DFT results

triclinic MgZnCdSe2Te (space group P1, no. 1); DFT-PBEsol; Hill-averaged shear modulus GH: 17.44 GPa; E_VRH: 46.81 GPa; Γ-point frequency of the computational cell's topmost phonon branch: 282.1 cm⁻¹; energy of mixing ΔE_mix (reference states: MgZn2Se2Te and MgCd2Se2Te, both in space group Cm): 1.379 meV/atom; Voigt-Reuss-Hill Poisson ratio ν_VRH: 0.342; polycrystalline longitudinal sound velocity: 3.836 km s⁻¹
Sn4Se7S (space group R3m); rVV10; Hill-averaged shear modulus GH: 14.94 GPa; E_VRH: 38.54 GPa; Γ-point frequency of the computational cell's topmost phonon branch: 256.6 cm⁻¹; energy of mixing ΔE_mix (reference states: SnSe2 and SnS2, both in space group R-3m): 3.465 meV/atom; Voigt-Reuss-Hill Poisson ratio ν_VRH: 0.290
rhombohedral In2Ga5P3Sb4 (space group R3m, no. 160); PET-OMat-S (machine-learned potential); Hill-averaged shear modulus GH: 30.01 GPa; E_VRH: 75.24 GPa; second-order elastic constant C11: 95.44 GPa; second-order elastic constant C12: 31.27 GPa; second-order elastic constant C13: 24.74 GPa; second-order elastic constant C33: 105.3 GPa
Zn3STe2 (space group P63mc); Stillinger-Weber (force field); Hill-averaged shear modulus GH: 31.96 GPa; E_VRH: 84.96 GPa; second-order elastic constant C11: 146.2 GPa; second-order elastic constant C12: 73.81 GPa; second-order elastic constant C13: 51.72 GPa; second-order elastic constant C33: 112.0 GPa
trigonal Fe-Al-Zn compound Fe9AlZn2 (space group P-3m1, no. 164); MACE-MPA-0 (machine-learned potential); Hill-averaged shear modulus GH: 49.41 GPa; E_VRH: 134.1 GPa; Γ-point frequency of the computational cell's topmost phonon branch: 307.8 cm⁻¹; energy of mixing ΔE_mix (reference states: Fe3Zn and Fe3Al, both in space group Pm-3m): 5.463 meV/atom; Voigt-Reuss-Hill Poisson ratio ν_VRH: 0.357; polycrystalline longitudinal sound velocity: 5.417 km s⁻¹
tetragonal BeZnSnSiAs4 (space group I-4, no. 82); MACE-MPA-0 (machine-learned potential); Hill-averaged shear modulus GH: 31.65 GPa; E_VRH: 82.23 GPa; second-order elastic constant C11: 94.95 GPa; second-order elastic constant C12: 51.87 GPa; second-order elastic constant C13: 54.54 GPa; second-order elastic constant C33: 103.4 GPa
tetragonal La-Ti-Ir compound LaTi2Ir2 (space group I4/mmm, no. 139); PET-MAD-S 1.6 (machine-learned potential); Hill-averaged shear modulus GH: 36.41 GPa; E_VRH: 99.07 GPa; second-order elastic constant C11: 182.3 GPa; second-order elastic constant C12: 103.0 GPa; second-order elastic constant C13: 72.08 GPa; second-order elastic constant C33: 205.5 GPa
monoclinic AcZn2PAsN3 (space group Cm, no. 8); PET-OMat-S (machine-learned potential); Hill-averaged shear modulus GH: 25.39 GPa; E_VRH: 67.73 GPa; Γ-point frequency of the computational cell's topmost phonon branch: 923.7 cm⁻¹; Voigt-Reuss-Hill Poisson ratio ν_VRH: 0.334; polycrystalline longitudinal sound velocity: 3.915 km s⁻¹; vt (polycrystal): 1.955 km s⁻¹
rhombohedral gallium aluminum selenide GaAlSe3 (space group R32, no. 155); PET-OMAD-S (machine-learned potential); Hill-averaged shear modulus GH: 29.17 GPa; E_VRH: 77.51 GPa; second-order elastic constant C11: 124.5 GPa; second-order elastic constant C12: 60.40 GPa; second-order elastic constant C13: 45.58 GPa; second-order elastic constant C33: 126.3 GPa
triclinic AgInSnTeSe3 (space group P1, no. 1); MACE-MPA-0+D3(BJ) (machine-learned potential); Hill-averaged shear modulus GH: 13.69 GPa; E_VRH: 35.98 GPa; Γ-point frequency of the computational cell's topmost phonon branch: 212.1 cm⁻¹; energy of mixing ΔE_mix (reference states: AgInSnTe4 and AgInSnSe4, both in space group I-4): 3.944 meV/atom; Voigt-Reuss-Hill Poisson ratio ν_VRH: 0.314; polycrystalline longitudinal sound velocity: 2.957 km s⁻¹
Fe4SiGe3 (space group Im-3m); PET-OMat-S (machine-learned potential); Hill-averaged shear modulus GH: 74.64 GPa; E_VRH: 198.8 GPa; Γ-point frequency of the computational cell's topmost phonon branch: 304.5 cm⁻¹; energy of mixing ΔE_mix (reference states: FeSi and FeGe, both in space group Pm-3m): 28.81 meV/atom; Voigt-Reuss-Hill Poisson ratio ν_VRH: 0.331; polycrystalline longitudinal sound velocity: 5.942 km s⁻¹
Al2Te2ClBr (space group Cm); PET-OMAD-S+D3(BJ) (machine-learned potential); Hill-averaged shear modulus GH: 10.41 GPa; E_VRH: 26.36 GPa; Voigt-Reuss-Hill Poisson ratio ν_VRH: 0.266
cubic Sr6N2BiSb (space group Fm-3m, no. 225); DFT-PBEsol; Hill-averaged shear modulus GH: 40.61 GPa; E_VRH: 95.48 GPa; Γ-point frequency of the computational cell's topmost phonon branch: 385.3 cm⁻¹; energy of mixing ΔE_mix (reference states: Sr3NBi and Sr3NSb, both in space group Pm-3m): 0.597 meV/atom; Voigt-Reuss-Hill Poisson ratio ν_VRH: 0.176; polycrystalline longitudinal sound velocity: 4.395 km s⁻¹
cubic zirconium niobium fluoride ZrNbF6 (space group Fm-3m, no. 225); SevenNet-l3i5 (machine-learned potential); Hill-averaged shear modulus GH: 24.29 GPa; E_VRH: 66.59 GPa; second-order elastic constant C11: 216.8 GPa; second-order elastic constant C12: 20.25 GPa; second-order elastic constant C44: 4.18 GPa; Voigt-Reuss-Hill Poisson ratio ν_VRH: 0.371
rhombohedral platinum aluminum silicide PtAl4Si (space group R-3m, no. 166); PET-OMAD-S (machine-learned potential); Hill-averaged shear modulus GH: 41.84 GPa; E_VRH: 110.1 GPa; second-order elastic constant C11: 163.7 GPa; second-order elastic constant C12: 78.76 GPa; second-order elastic constant C13: 58.79 GPa; second-order elastic constant C33: 178.9 GPa
hexagonal Zr-Ir-Ag-Al compound Zr3Ir2AgAl3 (space group P-62m, no. 189); PET-MAD-S 1.6 (machine-learned potential); Hill-averaged shear modulus GH: 56.14 GPa; E_VRH: 148.7 GPa; second-order elastic constant C11: 251.7 GPa; second-order elastic constant C12: 92.29 GPa; second-order elastic constant C13: 132.7 GPa; second-order elastic constant C33: 132.0 GPa
orthorhombic gallium aluminum nitride GaAl2N3 (space group C222, no. 21); DFT-PBEsol; Hill-averaged shear modulus GH: 114.4 GPa; E_VRH: 287.7 GPa; Voigt-Reuss-Hill Poisson ratio ν_VRH: 0.257; empirical-model Hv: 17.28 GPa; polycrystalline longitudinal sound velocity: 9.067 km s⁻¹
orthorhombic indium aluminum antimonide InAl2Sb3 (space group Pmn2_1, no. 31); DFT-r2SCAN; Hill-averaged shear modulus GH: 28.85 GPa; E_VRH: 72.93 GPa; Voigt-Reuss-Hill Poisson ratio ν_VRH: 0.264; empirical-model Hv: 4.356 GPa; polycrystalline longitudinal sound velocity: 4.365 km s⁻¹
rhombohedral Zr-Ti-Ru compound Zr2Ti2Ru (space group R-3m, no. 166); MACE-MPA-0 (machine-learned potential); Hill-averaged shear modulus GH: 39.50 GPa; E_VRH: 107.6 GPa; second-order elastic constant C11: 166.8 GPa; second-order elastic constant C12: 101.6 GPa; second-order elastic constant C13: 107.3 GPa; second-order elastic constant C33: 208.5 GPa
orthorhombic Sr2CdPSb (space group Cmc2_1, no. 36); PET-OMat-S (machine-learned potential); Hill-averaged shear modulus GH: 11.30 GPa; E_VRH: 30.40 GPa; Voigt-Reuss-Hill Poisson ratio ν_VRH: 0.345; polycrystalline longitudinal sound velocity: 3.179 km s⁻¹; vt (polycrystal): 1.545 km s⁻¹; θD from elastic constants: 164.7 K
orthorhombic niobium titanium silicide NbTi3Si4 (space group Pmm2, no. 25); PET-OMat-S (machine-learned potential); Hill-averaged shear modulus GH: 66.91 GPa; E_VRH: 173.3 GPa; Voigt-Reuss-Hill Poisson ratio ν_VRH: 0.295; polycrystalline longitudinal sound velocity: 6.971 km s⁻¹; vt (polycrystal): 3.759 km s⁻¹; θD from elastic constants: 503.3 K
rhombohedral CsClF6 (space group R-3m, no. 166); DFT-PBEsol; Hill-averaged shear modulus GH: 4.44 GPa; E_VRH: 11.63 GPa; second-order elastic constant C11: 16.47 GPa; second-order elastic constant C12: 6.70 GPa; second-order elastic constant C13: 7.03 GPa
monoclinic LaAlSeS (space group Pm, no. 6); HISS; Hill-averaged shear modulus GH: 41.15 GPa; E_VRH: 98.97 GPa; Γ-point frequency of the computational cell's topmost phonon branch: 417.6 cm⁻¹; Voigt-Reuss-Hill Poisson ratio ν_VRH: 0.202; polycrystalline longitudinal sound velocity: 4.719 km s⁻¹; vt (polycrystal): 2.882 km s⁻¹
monoclinic gallium aluminum antimonide GaAlSb2 (space group P2/m, no. 10); DFT-PBEsol; Hill-averaged shear modulus GH: 25.89 GPa; E_VRH: 66.19 GPa; Voigt-Reuss-Hill Poisson ratio ν_VRH: 0.278; empirical-model Hv: 3.910 GPa; polycrystalline longitudinal sound velocity: 4.188 km s⁻¹; vt (polycrystal): 2.321 km s⁻¹; vs observed: Al0.5Ga0.5Sb (alloy, F-43m): Knoop hardness = 335 kgf/mm² (polycrystal)